Calculated properties

Calculations on a Ga atom (bonded to 4 O; 3.92 Å from the defect) at an O vacancy holding one H (charge +1; as H on metal; the missing O was bonded to 2 Ga and 1 Zn; nearest metals Ga at 1.9 Å, Ga at 1.9 Å, Zn at 2.3 Å, Zn at 3.6 Å and Zn at 3.7 Å) in a-InGaZnO (In:Ga:Zn = 1:4:1) with HSE06 on r2SCAN geometries (remark: such values missed their lab check; a learned potential made the glass; the sign means little, as η is near 1) yield a C_Q (e²qQ/h) of ⁷¹Ga of -25.9 MHz.
Calculations on the nitrogen-titanium pair (N$_{O}$–Ti$_{Hf}$) in hafnon (HfSiO$_{4}$) (charge 0, spin 1/2, about Cs symmetry, nucleus: O with 1 Si at 1.64 Å, 1 Ti at 2.02 Å and 1 Hf at 2.30 Å, 2.91 Å from the atom with the most spin, mean of 2 alike) with PBEsol on HSE06 geometries yield a ¹⁷O isotropic hyperfine coupling constant of -2.69 MHz, an anisotropic ¹⁷O hyperfine coupling constant b (A∥ = a + 2b) of -3.38 MHz, an e²qQ/h for ¹⁷O of -2.98 MHz and a Voronoi atomic spin population ρ of 0.021 electrons.
Calculations on the intermediate in the aqueous cleavage of the Si-H bond of SiH(SiH3)F-H (a cluster model of silicon) by water (3 further explicit waters, in pure water, associative path; at this point: adduct) with B3LYP-D4/C-PCM yield a Si–H distance to the leaving group of 1.491 Å, a Si–O bond distance (new bond) of 1.890 Å and an angle θ between the newly formed bond and the bond to the leaving group (LG) of 90 deg.
With HSE06, we obtain for sulfur at the silicon position (S$_{Si}$) in zinc blende Si$_{0.5}$Ge$_{0.5}$ (an ordered alloy, charge +1, spin 1/2, about Td symmetry, nucleus: Ge with 4 Si at 2.39 to 2.40 Å, 3.93 Å from the atom with the most spin, mean of 12 alike) a Voronoi atomic spin population ρ of 0.002 electrons.
With HSE06 on r2SCAN geometries, we obtain for an O atom (bonded to 3 In; 2.99 Å from the defect) at an O vacancy (charge 0; the missing O was bonded to 2 In and 1 Ga; nearest metals In at 1.6 Å, Ga at 1.6 Å, In at 2.3 Å, In at 3.2 Å and Ga at 3.5 Å) in amorphous ternary oxide containing indium and gallium in a mole ratio of 3 to 1 (remark: such values missed their lab check; a learned potential made the glass) a ¹⁷O quadrupole coupling C_Q (eQV_zz/h) of 5.34 MHz.
With DD-PBE0, we obtain for diffusion of the O vacancy in bulk monoclinic HfO2 (defect charge state 0) (remark: the same calculation in r2SCAN missed its lab check; not relaxed in its magnetic state) a migration barrier of the O vacancy of 2.08 eV.
Calculations on B on Si's site next to O on N's site in beta-Si3N4 (P63/m) (on the N site with 3 Si neighbours at a mean 1.74 Å, net spin 1 μB at charge -1 and 0 μB at charge -2, in a metastable form at charge -1) with DD-r2SCAN (remark: one charge is never the lowest (negative U); the pair isn't bound at some charges) yield a total mass-weighted distortion ΔQ (-1/-2) of 2.05 amu^½ Å and a peak atomic displacement for the -1/-2 charge-state pair of 0.21 Å.
With transition-state theory on r2SCAN+rVV10, we obtain for a single Au adatom on Cu(100) under 3% of biaxial compression (remark: not checked against measurements) a rate constant k$_{hop}$(25 °C) per path, easiest direction of 1300 s⁻¹, a rate constant k$_{hop}$(100 °C) per path, easiest direction of 92000 s⁻¹, a rate constant k$_{hop}$(250 °C) per path, easiest direction of 1.2e+07 s⁻¹ and a rate constant k$_{hop}$(400 °C) per path, easiest direction of 1.7e+08 s⁻¹.
With PBEsol, we obtain for a kink in the A step (close-packed, with a square microfacet) on the (111) surface of Ir (Fm-3m) (unreconstructed, from the vicinal (9 7 13) surface with kinks 6.8 Å apart and terraces 9.1 Å wide, mean over the Ir atoms with 9 neighbours within 3.25 Å) an outward displacement from the bulk position normal to the vicinal surface of -0.07 Å, an average bond length change relative to bulk of -1.1 % and a centroid of the occupied d-projected DOS with respect to E$_{F}$ of -3.24 eV.
Calculations on a Zn atom (bonded to 4 O; 2.47 Å from the defect) at interstitial H (charge -1; as a hydroxyl; nearest metals Zn at 2.5 Å, Zn at 2.6 Å, Zn at 2.6 Å, Zn at 2.6 Å and In at 2.7 Å) in a-InGaZnO (In:Ga:Zn = 1:1:2) with LAK on r2SCAN geometries (remark: such values missed their lab check; a learned potential made the glass; it may ionize in a larger cell; metals trap two of the electrons, and in HSE06 such forms are almost never as stable as charge +1; includes a lasting rearrangement of the glass; the sign means little, as η is near 1) yield a ⁶⁷Zn quadrupole coupling constant (C_Q) of 24.4 MHz.
Calculations on the gas-phase dissociative ionization e⁻ + Zr(NHMe)(NMe2)3 → Zr(NMe2)3 + NHMe⁺ (rearranged) + 2 e⁻ with PBE0-D3(BJ)//ωB97X-D3(BJ) (remark: not checked against measurements) yield a thermodynamic threshold (T = 0 K) of 9.93 eV.
Calculations on the reaction O-H* + AlMe2(OiPr) → O-AlMe(OiPr)* + CH4 (first ligand exchange) on hydroxylated wurtzite ZnO(10$\bar{1}$0) with 3.0 singly coordinated (terminal) OH, 3.0 bridging OH and 3.0 H$_{2}$O per nm² (1.34 nm² supercell) with rev-vdW-DF2//r2SCAN+rVV10 (remark: not checked against measurements) yield an E$_{ads}$ of the unreacted molecule (negative = bound) of -1.84 eV, an E$_{rxn}$ (separated products vs. separated reactants) of -1.71 eV, a ΔE$_{rxn}$ from the separated reactants to the separated products, at the most favourable site found of -3.10 eV, an E(adsorbed products) − E(separated reactants), before desorption of -1.92 eV and an energy required to desorb the gaseous product of 0.21 eV.